We ran HSE06 on MgSrRbBr5 (space group C2/c, no. 15) and found that its calculated VBM–CBM gap is 5.49 eV. When PbTeS3 (space group Pnma, no. 62) is calculated with r2SCAN+rVV10, the principal EFG component Vzz at the Pb site is 7.29 ×10²¹ V/m², the Pb quadrupolar asymmetry parameter ηQ is 0.76, the principal EFG component Vzz at the Te site is -11.0 ×10²¹ V/m² and the Te quadrupolar asymmetry parameter ηQ is 0.43. When Cr2AuHS4 (space group P-6m2, no. 187) is calculated with r2SCAN, the shortest H–S bond length is 1.63 Å, the shortest Au–S bond length is 2.30 Å and the shortest Cr–S bond length is 2.40 Å. When SnCu5Ni6 (space group Cmmm, no. 65) is calculated with r2SCAN, the 5p-projected electron count per Sn site in the occupied bands is 3.1 and the centre of gravity of the occupied Sn 5p states with respect to the Fermi energy is -4.53 eV. When In3Ni2 (space group P-3m1, no. 164) is calculated with r2SCAN, the PDOS(EF) of nickel 3d orbitals per eV per atom of Ni is 0.39, the PDOS(EF) of indium 5s orbitals per eV per atom of In is 0.034 and the PDOS(EF) of indium 5p orbitals per eV per atom of In is 0.20. We ran r2SCAN+rVV10 on In2ZnTe4 (space group I-42m, no. 121) and found that its volume is 33.6 A^3/atom. When Y8C3Se3S (space group R-3m, no. 166) is calculated with r2SCAN, the centre of gravity of the occupied S 3p states with respect to the Fermi energy is -5.28 eV. We ran r2SCAN+rVV10 on CuYBaTe3 (space group Cmcm, no. 63) and found that its me* is 0.51 mₑ.